When ScBiO4 (C2/c) is calculated with PBEsol, the formation energy per atom is -1.99 eV/atom. When LaHf2Hg3In6 (C2/m) is calculated with SOGGA, the formation energy per atom is -0.29 eV/atom. When YBiCu2O4 (P-3m1) ((1+1) SL) is calculated with r2SCAN, the formation energy per atom is -1.77 eV/atom. When Ba4SnGe3O12 (P1) is calculated with r2SCAN, the formation energy per atom is -2.42 eV/atom. We ran r2SCAN+rVV10 on Lu2NiZn (Amm2) and found that its formation energy per atom is -0.38 eV/atom. We ran HSE06 on Cd4HgSeTe4 (Imm2) and found that its formation energy per atom is -0.55 eV/atom. When FrRb3I4 (Cmmm) is calculated with PET-MAD-S 1.6 (machine-learned potential), the formation energy per atom is -1.84 eV/atom. When TiNiSi4 (R-3m) is calculated with HSE06 (remark: doubtful: it includes the strain energy of another functional's geometry), the formation energy per atom is -0.35 eV/atom. When YTiAu2Ge2 (P3m1) is calculated with AM05 (remark: doubtful), the formation energy per atom is -0.61 eV/atom. When Sn3As4 (P-43m) is calculated with PBEsol, the formation energy per atom is -0.02 eV/atom. We ran SevenNet-0 (machine-learned potential) on ZnLaNi2As2 (P-3m1) and found that its formation energy per atom is -0.67 eV/atom. When Ca4PAsO (I4mm) is calculated with r2SCAN, the formation energy per atom is -1.93 eV/atom. We ran r2SCAN on MgNbIrZn (F-43m) and found that its formation energy per atom is -0.40 eV/atom. We ran PBEsol+D3 on CaMg5P4 (P-3m1) and found that its formation energy per atom is -0.84 eV/atom. We ran PBEsol on ZnGeO3 (C2/c) and found that its formation energy per atom is -1.60 eV/atom. When VCo (Pm-3m) is calculated with PBEsol, the formation energy per atom is -0.08 eV/atom. When CdHg2ZnTe2S2 (Amm2) is calculated with HSE06, the formation energy per atom is -0.42 eV/atom. We ran r2SCAN on Y3Ag4InO8 (R-3m) (remark: doubtful: it includes the strain energy of another functional's geometry) and found that its formation energy per atom is -2.19 eV/atom. When CaRuO4 (I4_1/a) is calculated with MS-PBEl (remark: doubtful: it includes the strain energy of another functional's geometry), the formation energy per atom is -1.56 eV/atom. When GaAl4P2N3 (C2) is calculated with rSCAN (remark: doubtful: it includes the strain energy of another functional's geometry), the formation energy per atom is -0.99 eV/atom. We ran HSE06 on Pd4Zn3Al (I4/mmm) and found that its formation energy per atom is -0.81 eV/atom. When ordered Mg0.75Hg0.25Se (Pm-3m) is calculated with PBEsol, the formation energy per atom is -0.95 eV/atom. We ran r2SCAN on CsKSe6At2 (R3) and found that its formation energy per atom is -0.44 eV/atom. We ran r2SCAN on KLi2P (R-3m) and found that its formation energy per atom is -0.67 eV/atom.